Relaxed structures from a DFT study of Ni on In's site at the P core of the Lomer edge dislocation in InP (F-43m)

They can include metastable forms and reference structures, such as a clean host or a free molecule. Learned potentials proposed many of the starting structures, and made any amorphous part.

The defect in the dipole's cell (In279NiP280, net moment 1 μB), relaxed in r2SCAN:
560
Lattice="20.6708 -20.9767 -2.0937 20.6722 20.9767 2.0832 0 0 16.707" pbc="T T T"
In 20.706 -18.765 -0.007
P 22.864 -17.258 -0.007
P 18.733 -17.211 -0.006
In 21.264 -12.771 -0.006
In 25.401 -12.8 -0.006
In 17.213 -12.651 -0.004
In 13.131 -12.451 -0.003
P 23.349 -11.26 -0.006
P 27.555 -11.341 -0.007
P 19.283 -11.199 -0.005
P 11.021 -11.101 -0.003
P 15.236 -11.106 -0.004
In 8.941 -6.931 -0.002
In 13.097 -6.922 -0.002
In 17.19 -6.828 -0.004
In 21.203 -6.736 -0.005
In 25.358 -6.729 -0.006
In 29.584 -6.645 -0.007
In 33.808 -6.649 -0.009
P 11.017 -5.553 -0.001
P 6.925 -5.445 -0.002
P 15.11 -5.43 -0.001
P 19.125 -5.223 -0.003
P 23.237 -5.219 -0.004
P 27.416 -5.17 -0.006
P 35.978 -5.179 -0.01
P 31.695 -5.056 -0.008
In 9.644 -1.235 0
In 12.386 -1.221 -0.002
In 5.723 -0.851 -0.002
In 1.569 -0.773 -0.001
In 16.33 -0.823 -0.008
In 20.481 -0.752 -0.006
In 24.686 -0.724 -0.006
In 38.704 -0.739 -0.011
In 28.961 -0.639 -0.007
In 34.42 -0.647 -0.01
P 20.234 -20.209 2.082
In 23.128 -15.782 2.082
In 19.006 -15.745 2.083
P 25.286 -14.312 2.083
P 21.114 -14.248 2.083
P 17.121 -14.084 2.085
In 19.297 -9.752 2.085
In 23.365 -9.756 2.083
In 27.551 -9.79 2.081
In 11.018 -9.699 2.085
In 15.223 -9.702 2.082
P 8.911 -8.341 2.081
P 13.124 -8.336 2.08
P 17.269 -8.25 2.085
P 25.451 -8.251 2.082
P 21.314 -8.216 2.084
P 29.623 -8.2 2.081
In 11.018 -4.141 2.081
In 7.046 -4.034 2.091
In 14.991 -4.003 2.083
In 18.902 -3.754 2.083
In 23.017 -3.729 2.083
In 27.261 -3.654 2.082
In 36.127 -3.666 2.078
In 31.691 -3.504 2.08
P 9.063 -2.598 2.084
P 12.965 -2.587 2.081
P 5.252 -2.285 2.087
P 16.794 -2.261 2.083
P 20.882 -2.209 2.084
P 25.046 -2.198 2.084
P 38.345 -2.209 2.077
P 29.362 -2.108 2.082
P 34.025 -2.116 2.078
In 8.511 2.017 2.08
In 13.546 2.024 2.079
In 4.215 2.183 2.085
In 17.845 2.201 2.082
In 22.017 2.226 2.084
In 37.286 2.25 2.078
In 26.098 2.261 2.084
In 29.917 2.762 2.08
In 33.471 2.759 2.08
P 11.025 3.218 2.084
P 6.464 3.615 2.086
P 15.589 3.621 2.083
P 19.864 3.737 2.084
P 23.986 3.782 2.087
P 27.812 4.075 2.082
P 35.58 4.071 2.079
P 31.697 4.474 2.08
In 8.949 8.021 2.085
In 13.108 8.02 2.083
In 17.326 8.172 2.084
In 21.458 8.194 2.086
In 25.499 8.319 2.083
In 29.58 8.524 2.081
P 11.026 9.614 2.085
P 15.167 9.633 2.084
P 19.374 9.711 2.082
P 23.432 9.773 2.083
P 27.477 9.868 2.082
In 25.517 14.128 2.082
In 17.365 14.229 2.082
In 21.512 14.22 2.081
P 19.482 15.746 2.082
P 23.587 15.741 2.082
P 11.012 -5.579 4.149
In 9.65 -1.207 4.138
In 12.388 -1.199 4.139
In 20.709 -18.764 4.17
P 22.867 -17.258 4.171
P 18.734 -17.211 4.172
In 21.264 -12.772 4.171
In 25.401 -12.8 4.17
In 17.21 -12.649 4.173
In 13.129 -12.451 4.173
P 23.349 -11.26 4.171
P 27.556 -11.342 4.17
P 19.282 -11.2 4.173
P 11.018 -11.101 4.173
P 15.232 -11.102 4.173
In 8.928 -6.947 4.172
In 13.1 -6.937 4.167
In 17.187 -6.828 4.173
In 21.201 -6.736 4.171
In 25.357 -6.729 4.17
In 29.583 -6.644 4.169
In 33.807 -6.648 4.168
P 6.915 -5.456 4.182
P 15.102 -5.429 4.17
P 19.121 -5.222 4.171
P 23.234 -5.219 4.171
P 27.414 -5.169 4.17
P 35.977 -5.176 4.166
P 31.694 -5.055 4.168
In 1.569 -0.77 4.174
In 5.72 -0.846 4.169
In 16.335 -0.821 4.171
In 20.482 -0.75 4.173
In 24.686 -0.723 4.173
In 38.703 -0.738 4.165
In 28.959 -0.638 4.171
In 34.42 -0.647 4.167
P 7.933 0.624 4.172
P 14.111 0.626 4.171
P 3.755 0.739 4.175
P 18.301 0.765 4.182
P 22.486 0.782 4.177
P 26.695 0.842 4.177
P 36.691 0.828 4.166
P 30.578 1.38 4.169
P 32.811 1.378 4.168
In 11.029 4.824 4.166
In 6.663 5.107 4.176
In 15.397 5.112 4.176
In 19.606 5.207 4.182
In 23.701 5.239 4.186
In 27.69 5.508 4.172
In 35.692 5.505 4.168
In 31.692 5.826 4.17
P 8.923 6.453 4.174
P 13.129 6.453 4.173
P 17.438 6.669 4.177
P 21.607 6.751 4.215
P 25.593 6.896 4.175
P 29.587 7.134 4.17
P 33.8 7.134 4.168
In 11.027 11.177 4.174
In 15.174 11.18 4.175
In 19.36 11.197 4.185
In 23.41 11.202 4.185
In 27.483 11.266 4.172
P 17.273 12.715 4.173
P 25.436 12.713 4.174
P 13.099 12.775 4.173
P 21.402 12.751 4.173
In 19.701 17.229 4.172
In 23.814 17.199 4.172
P 21.837 18.751 4.171
In 11.017 -4.2 6.238
P 9.092 -2.616 6.208
P 12.938 -2.611 6.208
P 20.242 -20.209 6.259
In 23.129 -15.782 6.259
In 19.006 -15.744 6.26
P 25.287 -14.311 6.259
P 21.114 -14.249 6.26
P 17.119 -14.083 6.261
In 19.294 -9.752 6.261
In 23.364 -9.756 6.259
In 27.55 -9.79 6.258
In 11.011 -9.704 6.264
In 15.217 -9.701 6.262
P 8.903 -8.345 6.264
P 13.116 -8.335 6.26
P 17.265 -8.251 6.261
P 25.45 -8.251 6.259
P 21.311 -8.216 6.26
P 29.622 -8.2 6.258
In 7.038 -4.035 6.266
In 14.998 -4.017 6.262
In 18.898 -3.758 6.26
In 23.014 -3.731 6.259
In 27.26 -3.655 6.258
In 36.128 -3.664 6.255
In 31.69 -3.504 6.256
P 5.26 -2.274 6.264
P 16.782 -2.265 6.26
P 20.876 -2.212 6.26
P 25.043 -2.2 6.259
P 38.347 -2.208 6.254
P 29.361 -2.109 6.258
P 34.025 -2.115 6.255
In 8.531 2.018 6.252
In 13.533 2.025 6.252
In 4.222 2.187 6.259
In 17.852 2.222 6.273
In 22.017 2.236 6.265
In 37.287 2.25 6.255
In 26.088 2.27 6.268
In 29.916 2.761 6.258
In 33.47 2.759 6.257
P 11.028 3.228 6.258
P 6.476 3.608 6.267
P 15.582 3.617 6.27
P 19.874 3.761 6.292
P 23.979 3.796 6.287
P 27.811 4.074 6.26
P 35.58 4.071 6.257
P 31.695 4.473 6.258
In 8.95 8.022 6.262
In 13.11 8.022 6.263
In 17.335 8.178 6.272
In 25.493 8.322 6.272
In 29.576 8.525 6.26
P 11.026 9.615 6.263
P 15.169 9.634 6.264
P 19.381 9.712 6.28
P 23.424 9.77 6.277
P 27.475 9.87 6.261
In 25.502 14.107 6.281
In 17.364 14.233 6.264
In 21.514 14.217 6.27
P 19.484 15.746 6.26
P 23.589 15.741 6.262
In 21.459 8.173 6.379
In 20.71 -18.764 8.349
P 22.868 -17.258 8.347
P 18.735 -17.211 8.348
In 21.262 -12.771 8.348
In 25.402 -12.799 8.347
In 17.205 -12.648 8.349
In 13.116 -12.449 8.35
P 23.348 -11.26 8.347
P 27.558 -11.342 8.346
P 19.279 -11.2 8.349
P 15.223 -11.104 8.349
In 13.094 -6.937 8.349
In 17.188 -6.83 8.349
In 21.2 -6.736 8.348
In 25.356 -6.729 8.347
In 29.582 -6.644 8.346
In 33.806 -6.647 8.344
P 11.014 -5.562 8.349
P 15.1 -5.431 8.349
P 19.12 -5.222 8.349
P 23.233 -5.219 8.348
P 27.413 -5.169 8.347
P 35.974 -5.172 8.344
P 31.693 -5.055 8.345
In 9.537 -1.371 8.348
In 12.5 -1.363 8.348
In 16.32 -0.83 8.348
In 20.475 -0.756 8.349
In 24.682 -0.725 8.348
In 38.707 -0.738 8.343
In 28.96 -0.639 8.346
In 34.421 -0.648 8.344
P 22.481 0.775 8.349
P 26.696 0.836 8.348
P 36.694 0.827 8.343
P 30.58 1.378 8.346
P 32.813 1.377 8.345
In 27.682 5.509 8.35
In 35.69 5.506 8.345
In 31.689 5.828 8.347
P 29.583 7.132 8.347
P 33.798 7.135 8.345
In 19.703 17.23 8.348
In 23.817 17.202 8.349
P 21.842 18.756 8.347
P 10.996 -11.108 8.35
In 8.936 -6.945 8.351
P 6.926 -5.448 8.351
In 1.577 -0.771 8.352
In 5.73 -0.843 8.351
P 7.994 0.61 8.351
P 14.053 0.61 8.35
P 3.769 0.745 8.352
P 18.282 0.752 8.351
In 11.034 4.827 8.351
In 6.665 5.111 8.352
In 15.41 5.125 8.354
In 19.664 5.269 8.39
In 23.648 5.285 8.377
P 8.927 6.454 8.351
P 13.135 6.455 8.352
P 17.452 6.674 8.359
P 25.589 6.89 8.355
In 23.372 11.136 8.428
In 11.027 11.179 8.352
In 15.175 11.185 8.355
In 19.352 11.191 8.395
In 27.47 11.262 8.358
P 17.27 12.72 8.351
P 21.4 12.744 8.351
P 25.399 12.677 8.367
P 13.097 12.776 8.35
P 21.624 6.864 8.59
P 20.235 -20.209 10.436
In 23.129 -15.782 10.436
In 19.006 -15.744 10.436
P 25.288 -14.312 10.434
P 21.114 -14.248 10.436
P 17.12 -14.082 10.437
In 19.294 -9.752 10.437
In 23.364 -9.756 10.435
In 27.551 -9.789 10.434
In 11.011 -9.704 10.436
In 15.217 -9.701 10.437
P 8.903 -8.344 10.438
P 13.116 -8.336 10.439
P 17.265 -8.251 10.437
P 25.45 -8.25 10.435
P 21.311 -8.216 10.436
P 29.623 -8.2 10.434
In 7.037 -4.035 10.437
In 14.996 -4.017 10.436
In 18.897 -3.759 10.438
In 23.014 -3.731 10.437
In 27.259 -3.654 10.435
In 36.128 -3.664 10.433
In 31.69 -3.504 10.434
P 5.26 -2.274 10.439
P 16.781 -2.265 10.438
P 20.875 -2.214 10.438
P 25.043 -2.2 10.436
P 38.347 -2.208 10.431
P 29.362 -2.109 10.435
P 34.026 -2.115 10.433
In 13.529 2.024 10.449
In 4.223 2.187 10.445
In 17.839 2.202 10.442
In 22.021 2.23 10.438
In 37.288 2.25 10.432
In 26.093 2.26 10.437
In 29.919 2.761 10.434
In 33.473 2.758 10.434
P 11.027 3.227 10.443
P 6.477 3.608 10.437
P 15.579 3.612 10.434
P 19.862 3.719 10.437
P 23.992 3.778 10.438
P 27.813 4.07 10.435
P 35.581 4.07 10.433
P 31.699 4.472 10.434
In 8.956 8.023 10.441
In 13.128 8.027 10.439
In 17.406 8.217 10.434
In 25.394 8.333 10.437
In 29.542 8.524 10.434
P 11.035 9.614 10.439
P 15.194 9.632 10.437
P 19.526 9.647 10.424
P 23.2 9.581 10.436
P 27.423 9.849 10.435
In 25.512 14.119 10.435
In 17.359 14.236 10.436
In 21.511 14.218 10.435
P 19.483 15.749 10.436
P 23.591 15.744 10.435
In 11.016 -4.203 10.461
P 9.092 -2.617 10.489
P 12.936 -2.611 10.489
In 8.532 2.017 10.451
Ni 21.364 8.214 10.455
P 21.64 6.846 12.298
In 23.375 11.136 12.444
In 20.707 -18.764 12.525
P 22.865 -17.258 12.524
P 18.733 -17.211 12.524
In 21.264 -12.771 12.524
In 25.401 -12.8 12.522
In 17.21 -12.649 12.526
In 13.13 -12.45 12.527
P 23.349 -11.26 12.523
P 27.556 -11.341 12.523
P 19.282 -11.199 12.525
P 11.019 -11.1 12.528
P 15.233 -11.101 12.527
In 8.928 -6.948 12.53
In 13.099 -6.939 12.532
In 17.186 -6.828 12.525
In 21.201 -6.736 12.525
In 25.357 -6.729 12.524
In 29.584 -6.644 12.522
In 33.808 -6.648 12.52
P 6.915 -5.456 12.521
P 15.1 -5.43 12.527
P 19.121 -5.223 12.526
P 23.234 -5.219 12.525
P 27.414 -5.169 12.523
P 35.979 -5.178 12.519
P 31.695 -5.056 12.522
In 1.57 -0.77 12.531
In 5.721 -0.847 12.535
In 16.327 -0.832 12.534
In 20.482 -0.755 12.527
In 24.686 -0.725 12.526
In 38.704 -0.738 12.52
In 28.961 -0.64 12.524
In 34.421 -0.647 12.522
P 7.935 0.622 12.531
P 14.107 0.622 12.529
P 3.757 0.739 12.53
P 18.294 0.746 12.525
P 22.488 0.775 12.526
P 26.7 0.835 12.525
P 36.692 0.828 12.52
P 30.58 1.378 12.522
P 32.814 1.377 12.523
In 11.035 4.826 12.534
In 6.665 5.107 12.527
In 15.413 5.122 12.519
In 19.667 5.265 12.486
In 23.661 5.271 12.509
In 27.685 5.508 12.521
In 35.691 5.506 12.521
In 31.691 5.828 12.521
P 8.926 6.453 12.528
P 13.137 6.454 12.525
P 17.456 6.674 12.51
P 25.592 6.888 12.518
P 29.585 7.133 12.523
P 33.799 7.136 12.521
In 11.028 11.178 12.527
In 15.177 11.184 12.519
In 19.359 11.182 12.466
In 27.471 11.262 12.512
P 17.276 12.714 12.518
P 21.402 12.742 12.517
P 25.401 12.677 12.504
P 13.099 12.776 12.526
In 19.704 17.23 12.523
In 23.817 17.201 12.522
P 21.842 18.756 12.524
P 11.012 -5.579 12.551
In 9.648 -1.214 12.563
In 12.386 -1.206 12.563
In 21.465 8.168 14.501
P 20.235 -20.211 14.612
In 23.127 -15.781 14.612
In 19.006 -15.745 14.613
P 25.283 -14.309 14.612
P 21.113 -14.247 14.613
P 17.12 -14.083 14.614
In 19.297 -9.751 14.613
In 23.366 -9.756 14.612
In 27.55 -9.79 14.611
In 11.019 -9.698 14.617
In 15.223 -9.702 14.617
P 8.912 -8.34 14.622
P 13.125 -8.334 14.622
P 25.451 -8.25 14.612
P 17.269 -8.249 14.614
P 21.314 -8.216 14.614
P 29.623 -8.2 14.611
In 11.017 -4.144 14.622
In 7.047 -4.034 14.611
In 14.985 -4.011 14.619
In 18.901 -3.758 14.616
In 23.017 -3.731 14.614
In 27.262 -3.655 14.613
In 36.128 -3.667 14.608
In 31.692 -3.505 14.611
P 9.064 -2.598 14.621
P 12.962 -2.589 14.623
P 5.252 -2.285 14.617
P 16.789 -2.273 14.617
P 20.881 -2.214 14.615
P 25.047 -2.201 14.614
P 38.345 -2.21 14.608
P 29.364 -2.11 14.613
P 34.027 -2.117 14.609
In 8.513 2.017 14.622
In 13.55 2.026 14.619
In 4.216 2.184 14.62
In 17.858 2.218 14.601
In 22.019 2.233 14.611
In 26.094 2.265 14.609
In 37.286 2.25 14.608
In 29.918 2.761 14.61
In 33.471 2.76 14.61
P 11.028 3.218 14.616
P 6.465 3.614 14.617
P 15.593 3.624 14.609
P 19.878 3.758 14.585
P 23.986 3.787 14.598
P 27.813 4.073 14.61
P 35.58 4.071 14.609
P 31.696 4.474 14.609
In 8.95 8.022 14.617
In 13.112 8.022 14.613
In 17.337 8.176 14.599
In 25.495 8.321 14.6
In 29.577 8.525 14.61
P 11.027 9.614 14.615
P 15.171 9.633 14.61
P 19.385 9.709 14.586
P 23.426 9.769 14.595
P 27.476 9.871 14.609
In 25.502 14.107 14.589
In 17.366 14.229 14.606
In 21.514 14.214 14.6
P 19.485 15.745 14.61
P 23.589 15.74 14.608
P 7.937 0.615 16.705
P 14.103 0.619 16.702
P 3.756 0.735 16.706
P 18.299 0.761 16.694
P 22.487 0.78 16.7
P 26.698 0.839 16.7
P 36.692 0.827 16.696
P 30.579 1.379 16.699
P 32.812 1.377 16.699
In 11.03 4.819 16.703
In 6.66 5.111 16.705
In 15.401 5.117 16.7
In 19.608 5.207 16.693
In 23.704 5.238 16.694
In 27.691 5.508 16.698
In 35.692 5.506 16.698
In 31.692 5.826 16.698
P 8.924 6.452 16.704
P 13.129 6.452 16.702
P 17.442 6.672 16.697
P 21.61 6.749 16.665
P 25.595 6.896 16.697
P 29.588 7.135 16.699
P 33.8 7.135 16.698
In 11.027 11.177 16.703
In 15.175 11.18 16.698
In 19.361 11.194 16.682
In 23.411 11.202 16.687
In 27.484 11.266 16.699
P 17.275 12.713 16.698
P 21.402 12.75 16.697
P 25.436 12.712 16.696
P 13.099 12.774 16.702
In 19.702 17.228 16.699
In 23.814 17.199 16.698
P 21.837 18.751 16.7
